Computed values

missing O atom with S added, near the boundary of amorphous SiO₂ on amorphous InGaZnO₄, z = 6.4 Å into amorphous InGaZnO₄, with z = 0 at interface 1 by HSE06 (remark: one site in one model; a nearby site is lower; a lower state of another sort isn't counted; a lower structure may be missing; the passivant doesn't stay bonded at the defect; includes a wider rearrangement of the stack; an unsure charge correction; not checked against measurements) → passivation reaction energy (negative if exothermic) exchanging atoms with orthorhombic S8 (Fermi level at mid-gap of amorphous InGaZnO4) -2.81 eV, passivation reaction energy (negative if exothermic) from H2S, releasing H2 (Fermi level at mid-gap of amorphous InGaZnO4) -2.39 eV